An O atom (neighbours Zn at 1.98 Å (which has 5 O), In at 2.04 Å (5 O), In at 2.14 Å (5 O)) in InGaZnO$_{4}$ with an amorphous structure (defect-free quenched configuration #1, spectral broadening 1 eV, measured ZnO peak used as the energy calibration standard) was studied in r²SCAN with half a core hole (remark: not checked against measurements; a learned potential made the glass), where its peak cross-section of the O K-edge absorption (1st of 2 peaks) equals 0.61 Mb and its peak cross-section of the O K-edge absorption (2nd of 2 peaks) equals 1.24 Mb.